1. Al5 Co2 Ni2 Pt1 in P4mm, neutral aluminum vacancy (V_Al) (next to 4 Co and 4 Ni), 40-atom supercell, elemental reference states: mBEEF (remark: doubtful: it includes the strain energy of another functional's geometry) energy of formation 3.27 eV
2. Cl1 H1 Lu1, neutral hydrogen vacancy (V_H) in a sheet, 24-atom supercell, elemental reference states: PET-OMat-S (machine-learned potential) energy of formation 0.97 eV
3. Al1 Co2 Si1 in Fm-3m, neutral cobalt-on-aluminum antisite (Co_Al), 32-atom supercell, elemental reference states: r²SCAN+rVV10 energy of formation 1.09 eV
4. Al1 Ga2 N2 P1 in P63mc, neutral nitrogen vacancy (V_N) (next to 1 Al and 3 Ga), 36-atom supercell, elemental reference states: DFT-PBEsol energy of formation 3.52 eV